First-principles data

the post-reaction complex of the ligand exchange SnCl2 + AlH3 → SnHCl + AlH2Cl in the gas phase (spin singlet) was studied in PBE0-D3(BJ)//ωB97X-D3(BJ) (remark: not checked against measurements), where its relative enthalpy ΔH at 298 K (isolated reactants taken as zero) equals -165.7 kJ mol⁻¹. Within HSE06 on r²SCAN geometries, an In atom (bonded to 6 O; 2.58 Å from the defect) at interstitial H (charge +1; as a hydroxyl; nearest metals Zn at 2.4 Å, Ga at 2.5 Å, In at 2.6 Å, In at 2.7 Å and In at 2.7 Å) in amorphous In-Ga-Zn oxide (In:Ga:Zn = 2:1:1) (remark: such values missed their lab check, which had only other elements; a learned potential made the glass; the sign means little, as η is near 1) is found to have a C_Q(¹¹⁵In) of -234 MHz. TaRuP [Pnma] (r2SCAN-optimized geometry with lattice parameters b < a < c) was studied in PBEsol, where its G/A (ballistic) across (111) equals 0.209 ×10¹⁵ S/m². Within PBEsol on r²SCAN+rVV10 geometries, an unsupported (101) nanosheet comprising 6 cationic layers of t-ZrO2 (P42/nmc) (indexed on a 3.6 × 3.6 × 5.2 Å cell, bare, doped with 1 Ti for Zr per 45 Å² cell, dopants in the outermost cation layer) (remark: the same calculation in r2SCAN+rVV10 missed its lab check) is found to have a Ti segregation energy relative to the film centre (negative if favourable) of -0.041 eV per Ti.